DFT results

According to DFT (r2SCAN), an In atom (bonded to 5 O; 2.65 Å from the defect) at interstitial H (charge -1; as a hydroxyl; nearest metals Ga at 2.5 Å, In at 2.7 Å, In at 2.8 Å, In at 3.0 Å and Ga at 3.0 Å) in amorphous InGaZnO_x (In/Ga/Zn molar ratio 2/3/1) (remark: not checked against measurements; a learned potential made the glass; it may ionize in a larger cell; metals trap two of the electrons, and in HSE06 such forms are almost never as stable as charge +1; without the cell's charged background, about 0.2 eV higher per unit of positive charge; with the core hole its sign may differ) has an initial-state In 1s binding-energy shift (relative to its element's mean in the defect-free film) of 0.36 eV and an initial-state In 1s binding-energy shift (relative to the same atom without the defect) of 0.12 eV.